transition-state theory on rev-vdW-DF2//r²SCAN+rVV10 (no better than guessing on published processes) run on bare Cu(111) versus methylated amorphous SiO2 (a model of SiOCH), with 2.8 Si-CH3 and 1.4 OH per nm², initial uptake of (diisopropylamino)silane after the inhibitor aniline (100 Pa; a full layer wherever it stays), p_precursor = 10 Pa (remark: this method missed its lab check on sticking probabilities; first steps on ideal surfaces, not a film's selectivity; one patch of a glass that a learned potential made; the slab may have a lower form; this approach missed its lab check on selectivity; uptake on Cu(111) is rough; uptake on SiOCH is rough) finished: base-10 logarithm of the uptake rate on Cu(111) relative to SiOCH at 150 °C = 3.7, base-10 logarithm of the uptake rate on Cu(111) relative to SiOCH at 250 °C = 4.3, base-10 logarithm of the uptake rate on Cu(111) relative to SiOCH at 350 °C = 4.7